compound & space group & case & functional & theoretical bandgap energy [eV] & observed \\
\hline
SnGeSi4N8 & Pm & - & HSE03 & 4.0 & - \\
RuSe2 & Pa-3 & (001) surface, 9.0 Å film & AM05 & 0.6 & bulk RuSe2 (Pa-3): band gap = 0.9 eV \\
NbReSe4 & Pm & - & LDA & 0.6 & - \\
Cs$_{2}$AgBi & No. 63 & - & PBE0 & 1.9 & - \\
LuFe$_{2}$Si$_{2}$ & No. 139 & (100) surface, film thickness 3.9 Å & HSE06 & 0.0 & - \\
HfAg$_{3}$ & No. 129 & (100) surface, film thickness 9.6 Å & optB88-vdW & 0.0 & - \\
ScNbP & No. 62 & (010) surface, film thickness 3.5 Å & PBEsol+DMFT & 0.0 & - \\
Li$_{2}$HfCl$_{6}$ & No. 148 & freestanding sheet, 3L & PBEsol & 4.2 & - \\
Nb5Ir4Rh & P4/mmm & (101) surface, 5.6 Å film & PBEsol & 0.0 & - \\
SrAl$_{2}$Te$_{4}$ & No. 97 & (100) surface, film thickness 4.1 Å & TASK & 3.6 & - \\
ScBiS$_{2}$ & No. 15 & (010) surface, film thickness 7.3 Å & HSE06 & 0.5 & - \\
BaMg$_{2}$Au & No. 160 & (11$\bar{2}$0) surface, film thickness 4.8 Å & r2SCAN & 0.0 & - \\
Fe$_{7}$Co & No. 139 & - & PBEsol & 0.0 & - \\
SrMg$_{5}$Te$_{5}$Se & No. 8 & - & GW (G0W0@HSE06) & 2.0 & - \\
MgS$_{2}$C$_{2}$O$_{6}$F$_{6}$ & No. 148 & - & HSE06+D3 & 9.1 & - \\
Sc$_{4}$FeTe & No. 15 & - & LDA & 0.0 & - \\
CaYO$_{2}$Cl & No. 12 & - & HISS & 6.3 & - \\
Sc2Ru3In & Cmmm & (100) surface, 4.4 Å film & HSE06 & 0.0 & - \\
Nb$_{2}$CrRu$_{3}$ & No. 166 & - & PBEsol & 0.0 & - \\
Sc$_{2}$Ni$_{3}$Ge$_{2}$ & No. 8 & - & PBEsol & 0.0 & - \\
ZrNiGe & No. 62 & (100) surface, film thickness 13.0 Å & r2SCAN & 0.0 & - \\
Sr$_{3}$Ir$_{2}$Ga$_{4}$ & No. 12 & - & HSE12s & 0.0 & - \\
Au$_{5}$Sn$_{4}$ & No. 87 & (101) surface, film thickness 11.3 Å & HSE12 & 0.0 & - \\
CdHg$_{2}$SeTe$_{2}$ & No. 36 & (010) surface, film thickness 3.9 Å & PBEsol & 1.2 & - \\
BiAlTe$_{3}$ & No. 11 & - & HSE06 & 0.6 & - \\
Ti$_{5}$Se$_{2}$S$_{2}$ & No. 12 & - & r2SCAN & 0.0 & - \\
Sc$_{2}$Rh$_{6}$B & No. 225 & - & HSEsol & 0.0 & - \\
Ba$_{2}$Y$_{2}$Bi$_{2}$S & No. 139 & (100) surface, film thickness 7.7 Å & HSE12s & 0.0 & - \\
KAgF$_{6}$ & No. 166 & - & LDA & 0.9 & - \\
LaNiGe$_{3}$ & No. 107 & - & PBEsol & 0.0 & - \\
MnCo$_{2}$Ni$_{4}$Pt & No. 42 & - & PBEsol+DMFT & 0.0 & - \\
C3N2H4I & C2/m & - & HSE06+D3 & 3.9 & - \\